First-principles data

According to transition-state theory on ωB97M-V//r2SCAN+rVV10, the reaction O-H* + Ru(chd)(CO)3 → O-Ru(CO)3(chd·H)* (Ru(chd)(CO)3 = tricarbonyl(1,3-cyclohexadiene)ruthenium) at a full inhibitor layer of trimethoxy(propyl)silane (bound by Si(nPr)(OMe)3 + H* → SiC5H13O2* + CH4O; 2.8 per nm²) on amorphous SiO2 with 4.1 OH/nm² (1.45 nm² surface unit cell, gas-phase pressure of 10 Pa) (remark: not checked against measurements; from a constrained structure, not a true saddle; one patch of a glass that a learned potential made; the slab has a lower form; with estimated vibrations) has a log10 k_fwd (k_fwd in s⁻¹, adsorbed reactant) at 250 °C of -42.3.

According to transition-state theory on optB88-vdW//r2SCAN+rVV10, the reaction N-[C2H6ClSi]* + HfCl4 → N-HfCl3* + [C2H6ClSi]Cl at a full inhibitor layer of dichlorodimethylsilane (bound by SiMe2Cl2 + H* → SiC2H6Cl* + HCl; 2.6 per nm²) on amorphous Si3N4 with 4.3 NH2 and 4.3 NH per nm² (1.16 nm² cell, gas at 10 Pa) (remark: not checked against measurements; a higher saddle may lie on the way; its edge-sharing tetrahedra may be unusually reactive; one patch of a glass that a learned potential made; the slab has a lower form; with estimated vibrations) has a log10 k_fwd (k_fwd in s⁻¹, adsorbed reactant) at 250 °C of -18.0.

According to transition-state theory on ωB97M-V//r2SCAN+rVV10, the reaction O-H* + HfCl4 → O-HfCl3* + HCl at a full inhibitor layer of ethanol (bound by EtOH + OH* → C2H5O* + H2O; 5.4 per nm²) on amorphous Al2O3 with 7.2 OH/nm² (1.11 nm² surface unit cell, gas-phase pressure of 10 Pa) (remark: not checked against measurements; one patch of a glass that a learned potential made; the slab has a lower form; with estimated vibrations) has a log10 k_fwd (k_fwd in s⁻¹, adsorbed reactant) at 250 °C of 4.1.